Simulation summary

According to r2SCAN on HSE06 geometries, a substitutional lithium atom in cubic diamond (C) (charge +1, spin 1, about C3v symmetry, nucleus: C with 4 C at 1.54 to 1.57 Å, 4.45 Å from the atom with the most spin, mean of 3 alike) (remark: may be spin-contaminated; in a test radical the isotropic part was over 25% off the all-electron value) has a ¹³C isotropic hyperfine parameter a_iso of -8.03 MHz and a dipolar part of the ¹³C hyperfine interaction, (A∥ − A_iso)/2 of -1.65 MHz.
At the optB86b-vdW on r2SCAN geometries level, palladium diffusion via vacancies in AuAl2 (space group Fm-3m) (Al-site substitutional–vacancy pair, vacancy also on the Al site) (remark: the same calculation in r2SCAN missed its lab check) shows a Q at fixed vacancy concentration of 0.77 eV.
At the r²SCAN level, a substitutional tin atom adjacent to a substitutional carbon atom in alpha-Ge (at the measured lattice, charge 0, C3v symmetry, atom: the defect's C, with 3 Ge and 1 Sn as neighbours) shows a highest single-atom vibrational wavenumber with all other atoms frozen of 511 cm⁻¹, a single-atom vibrational frequency along the axis of intermediate stiffness with all other atoms frozen of 510 cm⁻¹ and an Einstein wavenumber along the softest principal axis (all other atoms fixed) of 507 cm⁻¹.
At the RPBE ΔSCF on r2SCAN+rVV10 geometries level, a C atom (bonded to H, 2 C and Pt) of intact adsorbed Pt(MeCp)Me3 on O-precovered Ru(0001) (0.25 ML, hcp sites, 2×2) (at a coverage of 0.99/nm²) (remark: not checked against measurements; partly dissociated, with a bond stretched by over 18%) shows a core-level C 1s binding-energy shift (relative to C bonded to H, 2 C and Pt in gaseous Pt(MeCp)Me3, 1.41, 1.43 and 2.33 Å from its heavy neighbours, after adding the adsorbate-free surface's work function) of -1.52 eV.
According to HSE06-D3(BJ)//r2SCAN+rVV10, the ligand transfer O* + MoF6 → O-MoF5* + F*, which hands F to a top Ti atom (originally bonded to 5 O) on clean rutile TiO2(110) surface (simulation cell with a 1.15 nm² cross-section parallel to the surface) (remark: not checked against measurements; a barrierless path may exist; sensitive to the slab's thickness) has a transition-state energy relative to the separated reactants of -0.43 eV and a reverse activation energy of 1.52 eV.
According to LDA, Al,Gd-codoped t-HfO2 (P42/nmc) with 6.25% Al and 6.25% Gd on the cation sublattice and 3.12% of O sites vacant for charge compensation (σ = 0, single SQS configuration, Hf28Al2Gd2O62) (remark: not checked against measurements; the tetragonal cell is distorted, and is tetragonal only on average) has an average high-frequency dielectric constant ε∞ of 4.98.
At the rev-vdW-DF2 on r2SCAN+rVV10 geometries level, the reaction Al-O + NH3 → Al-NH2 + H-O of one molecule with one Al-O bond in glassy Al2SiO5 (attack on the Al of one AlO4 unit, at a 1.72 Å bond selected for a low-lying TS and product, leaving O shared by 2 Al at an angle of 169°) (remark: barely checked against measurements; a learned potential made the glass; other bonds change too; probably about 0.2 eV too low, to judge by coupled cluster on molecules; the search is unsure in glasses with a metal; includes the molecule's move from another atom, where it may react more easily; the attacked bond doesn't fully break) shows an energy barrier relative to the most stable pre-reaction complex at the bond of 1.40 eV.
At the r2SCAN+rVV10//rev-vdW-DF2 level, vtms adsorbed on Al/Cu-terminated θ-CuAl2(101) (vtms: vinyltrimethylsilane, SiC5H12) (remark: the same calculation in rev-vdW-DF2 missed its lab check on binding energies) shows a harmonic ΔG_ads at 200 °C, 10 Pa of 0.33 eV, a harmonic ΔG_ads at 300 °C, 10 Pa of 0.61 eV and a harmonic ΔG_ads at 400 °C, 10 Pa of 0.89 eV.
According to LAK on r2SCAN geometries, a Zn atom (bonded to 4 O at 1.91 to 1.95 Å) in amorphous indium zinc oxide with an atomic In:Zn ratio of 1:2 (pristine, quenched model 5) (remark: such values missed their lab check; a learned potential made the glass) has a C_Q(⁶⁷Zn) of 12.4 MHz.
According to rev-vdW-DF2, Si2H6* + I* → SiH3SiH2* + HI* on Si-terminated tetragonal MoSi2(112) at a precoverage of 5.6 I/nm² (1.24 nm² of surface per periodic cell) (remark: not checked against measurements; the surface itself rearranges; the layer rearranges into a higher form than its reference, and a lower one may exist; the search may have missed a lower arrangement of the layer) has an energy change of the surface reaction, each species adsorbed on its own of 0.48 eV.
At the r2SCAN on r2SCAN+rVV10 geometries level, a surface O atom (bonded to Ir, and to Ta of the adsorbate; 0.7 Å above the adsorbate-free surface's top heavy atom) beside intact adsorbed TaF5 on Ir(111)-(2×2) with 0.25 ML of O in fcc sites (at a coverage of 0.98/nm²) (remark: a bond of the surface opens) shows a ground-state Bader charge of O of -1.00 e and a Bader charge on core-ionised O, counting the hole's positive charge of -0.67 e.
According to PBEsol on HSE06 geometries, lithium substituting for gallium adjacent to hafnium substituting for gallium in beta-Ga2O3 (charge 0, spin 1/2, on the Ga site with 6 O at a mean 2.00 Å and the Ga site with 6 O at a mean 2.00 Å, about C1 symmetry, nucleus: Hf with 6 O at 1.93 to 2.23 Å, part of the defect, 4.73 Å from the atom with the most spin) has a spin-up minus spin-down electron count in the atom's Voronoi cell of 0.000 electrons.
According to binary-encounter-Bethe (BEB) theory on G0W0 levels//ωB97X-D3(BJ), gaseous BaMe (name: methylbarium) (remark: this method missed its lab check; too low, as an outer core shell is left out) has a σ_max (total electron-impact ionization) of 11.3 Å².
At the HSE06 on r2SCAN geometries level, an excess Sb atom dissolved in P-doped SiO2 glass with P:Si of 1:8 (q = -1, midgap Fermi level, mean over the most stable site in each supercell) (remark: not checked against measurements; the glass is a bond-switching model) shows a solution energy relative to a free Sb atom of 1.81 eV.
At the r2SCAN ΔSCF on HSE06 geometries level, an O atom (bonded to 3 Al at 1.76 to 2.04 Å; 2.1 Å from the defect's centre; 3.1 Å into the amorphous Al2O3 from the interface at the Ga face (0001) of Al0.25Ga0.75N) at an O vacancy (charge +2; 3.6 Å into the amorphous Al2O3 from the interface at the Ga face (0001) of Al0.25Ga0.75N) in a stack of Al2O3/Al0.25Ga0.75N(0001) interface (remark: atoms' shifts narrowly missed their lab check; one small model of the interface; the glass has partly ordered; includes a wider rearrangement of the stack) shows an oxygen 1s binding energy minus its average over the interior of the amorphous Al2O3 lacking the defect of 0.44 eV.
At the DD-PBE0 on HSE06 geometries level, sulfur substituting for nitrogen adjacent to gallium substituting for aluminum in 2H-AlN (charge 0, spin 1/2, about Cs symmetry, nucleus: N with 3 Al at 1.86 to 1.88 Å and 1 Ga at 1.97 Å, 1.97 Å from the atom with the most spin) shows a ¹⁴N isotropic hyperfine coupling constant of 39.2 MHz, a nitrogen-14 anisotropic hyperfine parameter (A∥ − a)/2 of 2.74 MHz, a ¹⁴N quadrupole coupling constant e²qQ/h of 0.95 MHz and a spin-up minus spin-down electron count in the atom's Voronoi cell of 0.066 electrons.